crystal	space group	system	method	remark	result
F on O's site in amorphous In-Ga oxide (In:Ga = 1:2)	-	-	HSE06	a learned potential made the glass; not checked against measurements	σ(ΔE_rxn) over sites for filling V_O from ½F₂ (q = 0 → +1, EF = EC) 0.50 eV; σ(ΔE_rxn) over sites for filling V_O from ½F₂ (q = +2 → +1, EF = EC) 0.67 eV
gas-phase dissociative ionization e⁻ + Mo(NtBu) → Mo⁺ + NtBu + 2 e⁻	-	-	ωB97M-V//ωB97X-D3(BJ)	not checked against measurements; unsure, as CCSD(T) disagrees; a ground state's spin is unsure	thermodynamic threshold energy at 0 K 10.25 eV
amorphous InGaZnO4	-	O atom (bonded to 1 Ga and 2 Zn; 2.82 Å from the defect) at an O vacancy (charge 0; the missing O was bonded to 1 In, 1 Ga and 1 Zn; nearest metals In at 1.4 Å, Ga at 1.6 Å, Zn at 2.3 Å, Zn at 2.8 Å and Zn at 3.0 Å)	r²SCAN	such values missed their lab check; a learned potential made the glass	¹⁷O QCC (C_Q) 2.98 MHz; quadrupolar asymmetry parameter ηQ 0.51
reaction of gaseous Ti(C₆H₆)₂ with 2 SiH₂Cl₂(g) to give solid TiSi₂, 2 C₆H₆(g) and 4 HCl(g)	-	-	CCSD(T) with measured sublimation enthalpies and rev-vdW-DF2's formation energy of the solid	-	heat of reaction at 298 K (ΔH) 1.09 eV
α-quartz silica	P3₂21, no. 154	zirconium-oxygen pair (Zr(Si)–Oᵢ), q = 0	r²SCAN	-	O Bader charge averaged over 3 atoms located 3.0 Å from the center of the defect -1.61 e; net atomic charge from Bader analysis for one O atom 3.5 Å from the center of the defect -1.61 e; net atomic charge from Bader analysis for one Si atom 3.6 Å from the center of the defect 3.23 e; net atomic charge from Bader analysis for one O atom 3.7 Å from the center of the defect -1.61 e; net atomic charge from Bader analysis for one Si atom 3.9 Å from the center of the defect 3.23 e; net atomic charge from Bader analysis for one O atom 4.2 Å from the center of the defect -1.61 e
monoclinic HfO₂(-111) hydroxylated to 2.3 bridged and 2.3 terminal OH groups/nm²	-	surface Hf atom (bonded to 6 O, and to C of the adsorbate; 1.6 Å below the adsorbate-free surface's top heavy atom) beside intact adsorbed hexafluorobutadiene, at a coverage of 0.76/nm²	r2SCAN ΔSCF on r2SCAN+rVV10 geometries	its lab check passed, but had no case like this; its calibration, in a metal, may not carry over; a bond of the surface opens; less sure for a transition metal in a compound	BE(Hf 4f7/2) relative to E_vac of the surface prior to adsorption (single-line experimental calibration) 21.03 eV
tantalum	Im-3m, no. 229	under [110] uniaxial compressive stress	r²SCAN	-	Ta–Ta bond length (most elongated bond, 10% compressive strain) 3.516 Å; Ta–Ta bond length (most elongated bond, 11.2% compressive strain) 3.561 Å; Ta–Ta bond length (most elongated bond, 12% compressive strain) 3.600 Å; Ta–Ta bond length (most elongated bond, 12.5% compressive strain) 3.628 Å; Ta–Ta bond length (most elongated bond, 13% compressive strain) 3.655 Å; Ta–Ta bond length (most elongated bond, 14% compressive strain) 3.719 Å
breakdown of CH₃N(CH)NH₂ already adsorbed on ruthenium (0001) into CH₃NCH* and NH₂*	-	-	r2SCAN+rVV10//rev-vdW-DF2	the same calculation in rev-vdW-DF2 missed its lab check	activation energy (Ea) relative to the adsorbed reactant state 0.29 eV